First-principles data

DFT-HSE06 run on FeTi3N(1 1 0) (No. 63), 11.4 Å film finished: density of states within about 0.2 eV of the Fermi level = 0.499 states/eV per atom
DFT-HSE06 run on AlCu3Co (No. 107) finished: density of states within about 0.2 eV of the Fermi level = 0.265 states/eV per atom, spin polarisation near the Fermi level = -19.64 %, largest spin moment on one atom = 2.199 μB
DFT-PBEsol run on TiMnSb (P63/mmc), (11-20) surface, 9.0 Å film (remark: doubtful) finished: density of states within about 0.2 eV of the Fermi level = 0.830 states/eV per atom, spin polarisation near the Fermi level = -22.86 %, largest spin moment on one atom = 3.218 μB
EV93 run on Co4Zn (I4/m) finished: density of states within about 0.2 eV of the Fermi level = 1.071 states/eV per atom, spin polarisation near the Fermi level = -70.36 %, largest spin moment on one atom = 1.645 μB
r2SCAN+rVV10 run on MoZrS2Te2 (No. 8) finished: density of states within about 0.2 eV of the Fermi level = 0.627 states/eV per atom
vdW-DF3-opt2 run on Au2RhSc3(1 1 0) (No. 123), 9.3 Å film (remark: doubtful) finished: density of states within about 0.2 eV of the Fermi level = 0.708 states/eV per atom
DFT-r2SCAN run on Zn3Au4Ni(1 1 0) (No. 123), 6.6 Å film (remark: doubtful) finished: density of states within about 0.2 eV of the Fermi level = 0.525 states/eV per atom
BEEF-vdW run on SnRh2(1 1 0) (No. 62), 10.0 Å film finished: density of states within about 0.2 eV of the Fermi level = 0.913 states/eV per atom
DFT-HSE06 run on CaAg2TeSe4 (Imma), (110) surface, 14.1 Å film finished: density of states within about 0.2 eV of the Fermi level = 0.061 states/eV per atom
rev-vdW-DF2 run on PtTaTe5 (No. 63), sheet, 1 layer finished: density of states within about 0.2 eV of the Fermi level = 0.306 states/eV per atom
r2SCAN+SOC run on WNb2CN2 (No. 187) finished: density of states within about 0.2 eV of the Fermi level = 0.242 states/eV per atom
DFT (LDA) run on NiRu2Mo3(11-20) (No. 187), 4.1 Å film (remark: doubtful) finished: density of states within about 0.2 eV of the Fermi level = 1.204 states/eV per atom
BEEF-vdW run on RhRuCa2O6 (No. 12) finished: density of states within about 0.2 eV of the Fermi level = 0.627 states/eV per atom, spin polarisation near the Fermi level = -16.74 %, largest spin moment on one atom = 0.242 μB
r2SCAN+rVV10 run on Nb2MnSi2 (P4/mbm) (remark: not the ground state) finished: density of states within about 0.2 eV of the Fermi level = 0.386 states/eV per atom, spin polarisation near the Fermi level = 42.29 %, largest spin moment on one atom = 3.457 μB
DFT-r2SCAN run on Mo2GaC MAX phase (P63/mmc) finished: density of states within about 0.2 eV of the Fermi level = 0.537 states/eV per atom
DFT-HSE06 run on NbTa2AsP2, (010) film, about 15 Å thick ({10-10} on the underlying hexagonal axes), with V for the outermost Ta finished: density of states within about 0.2 eV of the Fermi level = 0.117 states/eV per atom, spin polarisation near the Fermi level = 48.38 %, largest spin moment on one atom = 1.864 μB